Simulation summary

We ran HSE06 on Al_Si near the Si3N4/Al0.25Ga0.75N polar-face interfaces (0.8 Å into the amorphous Si3N4 from interface 2, the N face, (000-1), of Al0.25Ga0.75N against Si3N4, at a site bonded to 4 N) (remark: one site in one model) and found that its net spin magnetic moment in charge state 0 is 1 μ_B, its nearest-neighbor distance of the Al atom, to N, charge state 0 is 1.770 angstrom, its IAO-based partial atomic charge on Al at total charge 0 is 1.06 e and its largest Hirshfeld atomic magnetic moment, on N, in charge state 0 is 0.67 μ_B.

When the reaction Cr(CO)6 → Cr(CO)5* + CO (neutral ligand's displacement) on α-cristobalite SiO2(101) terminated by 4.9 non-geminal single silanol groups per nm² (1.63 nm² slab cell) is calculated with ωB97M-V//r²SCAN+rVV10 (remark: not checked against measurements), the ΔE‡ (from the adsorbed state) is 1.49 eV, the ETS relative to separated reactants is 0.94 eV, the reverse barrier from the adsorbed products is 0.61 eV and the overall activation energy, largest rise from any state to a later one, with desorption included is 1.49 eV.

We ran r²SCAN ΔSCF on r²SCAN+rVV10 geometries on a Xe atom (no bond to the surface) of reacted XeF2 (split into Xe (with no bond to the surface) and 2 × F (on Si)) on Si(100)-(2×1) with every dimer capped by one NH2 and one H, the NH2 groups aligned on one side of the row (coverage = 0.85/nm2) (remark: not checked against measurements; other products may be lower) and found that its Xe 3d5/2 CLS relative to Xe coordinated to 2 F in an isolated XeF2 molecule is -4.49 eV, its initial-state contribution to the Xe 3d5/2 core-level shift relative to Xe bonded to 2 F in gas-phase XeF2 is -3.44 eV and its electronic relaxation part of the xenon 3d5/2 XPS shift, referenced to Xe attached to 2 F in XeF2 vapour is -1.05 eV.

We ran rev-vdW-DF2 on an ordered monolayer of the carboxylic acid C12H22O2 (R-COOH → RCOO* + ½ H2, R = undec-10-enyl) on (0001) face of bare ruthenium (Γ = 5.29 molecules nm⁻², 1/cell) (remark: this kind of calculation missed its lab check; such changes were mostly too negative) and found that its work function difference (coated minus uncoated) is -1.53 eV.

When a single interstitial V atom in a-Ta36Si14N50 (seeded in the largest open-volume sites and relaxed, site-averaged) is calculated with PBEsol on r²SCAN geometries (remark: not checked against measurements; a learned potential made the glass; the glass settled further at some sites; an estimate, as the glass settled further at some sites), the solution energy relative to bulk V is -0.56 eV.

We ran DD-PBE0 on HSE06 geometries on a S_{O}-N_{O} pair in zincite (ZnO) (charge +2, spin 1/2, about C1 symmetry, nucleus: Zn with 3 O at 1.95 to 1.97 Å and 1 N at 2.05 Å, 2.05 Å from the atom with the most spin) and found that its ⁶⁷Zn electric quadrupole coupling e²qQ/h is 15.0 MHz and its spin density integrated over the atom's Voronoi cell is 0.005 electrons.

When Al_{Ti} in tetragonal SrTiO3 (total magnetic moment 1 μB for q = 0 and 0 μB for q = -1) is calculated with HSE06 + one-dimensional multiphonon theory (remark: one charge is never the lowest (negative U); depends on the cell's size; may include a distortion of the host itself; such values missed their lab check badly, and real capture can be far faster), the direct MPE electron capture cross section at 300 K (initial charge 0) is 6.5e-23 cm², the direct MPE electron capture cross section at 150 K (initial charge 0) is 6e-24 cm², the direct MPE electron capture cross section at 450 K (initial charge 0) is 7.2e-22 cm², the direct multiphonon rate coefficient for electron capture at T = 300 K into the defect with initial charge q = 0 is 7.5e-16 cm³/s and the local Arrhenius activation energy of the electron-capture cross-section σn at about 300 K, trap charge 0 before capture is 0.13 eV.

When the ligand-exchange pathway from GeH(CH2CH3)3 + Zn(C2H5)2 to Ge(CH2CH3)4 + ZnH(C2H5) in the gas phase is calculated with ωB97M-V//ωB97X-D3(BJ), the Eckart tunnelling factor κ at 100 °C for the highest TS is 1, the Eckart tunnelling factor κ at 200 °C for the highest TS is 1, the Eckart tunnelling factor κ at 300 °C for the highest TS is 1 and the Eckart tunnelling factor κ at 400 °C for the highest TS is 1.

We ran harmonic transition-state theory on RPBE//rev-vdW-DF2 on the reaction Ru(dmbd)(CO)3* → Ru(dmbd)(CO)2* + CO* on Al/Ru-terminated RuAl(110) (dmbd: 2,3-dimethylbutadiene) and found that its log10 of the forward rate coefficient in s⁻¹ at 200 °C is 13.0, its log10 of the forward rate coefficient in s⁻¹ at 300 °C is 13.0, its log10 of the forward rate coefficient in s⁻¹ at 400 °C is 13.0, its log10 kb (s⁻¹ per site, unit coverages) at 300 °C is -2.4 and its log10 of the reaction probability per incident gas molecule at 300 °C is -3.6.

We ran r²SCAN ΔSCF on r²SCAN+rVV10 geometries on a Cl atom (bonded to 3 Ta of the surface) of the adsorbed product of the step HfCl4 → HfCl3* + Cl* on clean (110) surface of tantalum (coverage = 0.81/nm2) (remark: not checked against measurements; the product may have lower forms) and found that its BE(Cl 2p3/2) + Φ(adsorbate-free surface) − BE(Cl 2p3/2, Cl bonded to Hf in HfCl4 gas) is -1.51 eV, its Cl 2p3/2 BE shift, initial-state part (adsorbate-free surface WF added, reference: Cl bonded to Hf in gas-phase HfCl4) is 1.36 eV and its Cl 2p3/2 BE shift due to final-state effects, referenced to Cl bound to Hf in HfCl4 vapor (WF of the adsorbate-free surface added to the BE) is -2.87 eV.

When TiO2:In,Sb (rutile, 1 In_Ti + 1 Sb_Ti in 16 f.u.) (stress-free monoclinic cell (Cm), most stable ordering examined, axes of the rutile prototype with a ≤ b, constant-strain values for one domain at 0 K) is calculated with PBEsol (remark: the same calculation in r2SCAN+rVV10 missed its lab check; the rutile cell can't hold a distortion that may lower it; a very soft mode makes the permittivity uncertain along one axis; functionals disagree over twofold along one direction; functionals disagree on whether it's polar; the cell is polar, so this may be a frozen ferroelectric's response; undoped rutile TiO2 comes out much too soft), the average static dielectric constant is 740, the εa(0) is 970, the static dielectric tensor component εbb is 970 and the zero-frequency relative permittivity for E ∥ c is 273.

We ran RPBE on a single Ni adatom on bare ZrN(100) (remark: the same calculation in r2SCAN+rVV10 missed its lab check on barriers; the program warned about an electronic state) and found that its adatom migration barrier for hopping in the most favorable direction is 0.503 eV.

We ran transition-state theory on r²SCAN+rVV10 on the reaction Si-O + H2 → Si-H + H-O of one molecule with one Si-O bond in amorphous MgSiO3 (at one 1.65 Å bond picked for a low transition state, with the attacked Si bonded to 4 O, and the leaving O to 1 Si and 2 Mg at angles of 93° and 113° to the bond) (remark: not checked against measurements; a learned potential made the glass; other bonds change too; the search is unsure in glasses with a metal; the highest of 2 saddles; rough, as the saddle's unstable mode wasn't resolved; no tunnelling or back reaction) and found that its log10 of the reaction rate constant k in s⁻¹ at 400 °C, starting from the molecular precursor state beside the bond is 0.4, its log₁₀ k_eff (effective rate per bond in s⁻¹, equilibrium with 1 bar gas, 400 °C) is -6.8, its log10 of the reaction rate constant k in s⁻¹ at 900 °C, starting from the molecular precursor state beside the bond is 5.3 and its log₁₀ k_eff (effective rate per bond in s⁻¹, equilibrium with 1 bar gas, 900 °C) is -1.2.

When a F_{O}-B_{Be} pair in wurtzite BeO (charge -2, atom: B with 1 O at 1.46 Å and 4 Be at 1.90 to 2.02 Å, part of the defect) is calculated with r2SCAN, the B Bader charge q (ground state) is -0.68 e.

When a-In-W-Zn-O (In:W:Zn = 3:1:2) containing an H_i defect (averaged over 4 sites with the hydroxyl O coordinated by 2 In and 1 Zn, EF at the CBM, referenced to ½H2) is calculated with HSE06 (remark: a learned potential made the glass; not checked against measurements; single trapped electrons weren't searched, and may be lower in hybrids), the ΔEf (charge +1) is -0.30 eV.

We ran rev-vdW-DF2 on cyclo[C(CH3)(NCH3)N(CH3)Si]_ad → SiC(CH3)(NCH3)2_ad on the (0001) surface of Co (remark: this method missed its lab check; an earlier saddle may be higher; only an estimate, as no saddle converged) and found that its activation barrier relative to the adsorbed reactant is 0.69 eV.

When the CH3C(CH)CH* → CH3C(C)CH* + H* step on a θ-CuAl2(101) slab with mixed Al/Cu termination is calculated with rev-vdW-DF2 (remark: not checked against measurements; the surface itself rearranges), the surface reaction energy ΔE, each adsorbate in its own cell is 0.16 eV.

When an O atom (bonded to 2 In, 1 Ga and 1 Zn; 3.35 Å from the defect) at an O vacancy holding one H (charge -1; as H on metal; the missing O was bonded to 1 In, 1 Ga and 2 Zn; nearest metals Zn at 1.3 Å, Ga at 1.9 Å, Zn at 1.9 Å, In at 2.6 Å and Ga at 3.2 Å) in amorphous InGaZnO4 (cooled at 3 K/ps) is calculated with LAK on r²SCAN geometries (remark: such values missed their lab check; a learned potential made the glass; it may ionize in a larger cell; metals trap two of the electrons, and in HSE06 such forms are almost never as stable as charge +1), the ¹⁷O NMR quadrupolar coupling parameter C_Q is 4.80 MHz.

We ran HSE06 on wurtzite ZnS containing 33.3 at.% cadmium relative to total cations (σ = 0, monodomain, single SQS configuration, Zn32Cd16S48) (remark: not checked against measurements) and found that its piezoelectric coefficient d33 is 3.4 pm/V, its piezoelectric coefficient d31 is -1.9 pm/V, its piezoelectric coefficient d15 is -5.2 pm/V and its thin-film piezoelectric coefficient d33,f along c, substrate-clamped is 2.03 pm/V.

We ran r2SCAN on Ta on the Sc sublattice at the Σ3 (112)[1-10] symmetric tilt GB of Cu3Au-structured Al3Sc (solute on the Sc site 3.5 Å away from the interface plane, boundary area of 1.64 nm² per solute atom) (remark: not checked against measurements) and found that its solute segregation energy, referenced to a substitutional site in bulk Al3Sc (negative values favour segregation) is -0.38 eV.

When the reaction of HF with Si(OH)3–OSi(OH)3 (model compound for SiO2) that cleaves the Si–O linkage in aqueous solution (extra explicit waters: 3, etchant: 1 M, mechanism: associative) is calculated with ωB97M-V/SMD//B3LYP-D4 (remark: this method missed its lab check), the ΔG of the reactant complex vs. separated reactants (25 °C) is 11.0 kJ mol⁻¹.

We ran DD-PBE0 on HSE06 geometries on vanadium at the Hf position in monoclinic HfO2 [P21/c] (charge +2, spin 1/2, about C1 symmetry, nucleus: Hf with 7 O at 2.01 to 2.29 Å, 2.14 Å from the atom with the most spin) (remark: hardly checked against measurements for such a metal; a lower, rearranged state exists; the isotropic part lacks core polarization) and found that its ¹⁷⁷Hf Fermi contact hyperfine interaction is -17.6 MHz and its ¹⁷⁷Hf anisotropic hyperfine parameter b (A∥ = a + 2b) is -0.70 MHz.

When an O atom (bonded to 3 In and 1 Zn at 2.06 to 2.23 Å) in amorphous In-Ga-Zn oxide (In:Ga:Zn = 2:1:2) (defect-free, quenched sample 6) is calculated with r2SCAN (remark: such values missed their lab check; a learned potential made the glass), the ¹⁷O NMR quadrupolar coupling parameter C_Q is -3.46 MHz and the electric field gradient asymmetry parameter is 0.73.

We ran HISS on interstitial H near the interface of SiO2 on relaxed Si0.75Ge0.25(001) (0.2 Å into the Si0.75Ge0.25 from interface 1, bonded to 2 Si at charge +1, bonded to 1 Si at charge -1) (remark: one site in one model; its depth differs with its charge; the same calculation in HSE06 missed its lab check) and found that its U_eff (q = 0) is -0.29 eV.